{"compound": "interstitial Ag near the interface of amorphous Al2O3 on amorphous InGaZn4O7", "system": "0.1 Å into the amorphous InGaZn4O7 from interface 1, bonded to 4 O at charge +3, bonded to 4 O + 1 Zn at charge +1", "method": "HISS", "remark": "one site in one model; the glass itself may hold the carrier; not converged with the cell's size; its depth differs with its charge", "E(+3/+2) − EV, with EV of amorphous InGaZn4O7 [eV]": 0.87}
{"compound": "interstitial O near the a-HfO2/a-InGaZn4O7 interface", "system": "0.5 Å into the amorphous InGaZn4O7 from interface 1, bonded to 2 O at charge +2, bonded to 2 Hf + 1 Zn at charge -2", "method": "TASK", "remark": "one site in one model; a metastable level in HSE06; the glass itself may hold the carrier; its depth differs with its charge; the same calculation in HSE06 missed its lab check", "E(+2/+1) − EV, with EV of amorphous InGaZn4O7 [eV]": 0.50}